Calculated properties

Task: estimate the HSE06 result for a Cl–F defect pair (Cl(O)–F(i)) in monoclinic ZrO2 [P21/c, monoclinic] (charge -1, spin 1/2, on the O site with 3 Zr at a mean 2.09 Å, about C1 symmetry, nucleus: Zr with 6 O at 2.12 to 2.30 Å and 1 Cl at 2.48 Å, with the most spin) (remark: not checked against measurements).
Answer: quadrupole interaction constant eQV_zz/h for zirconium-91 -27.9 MHz and EFG asymmetry parameter η 0.66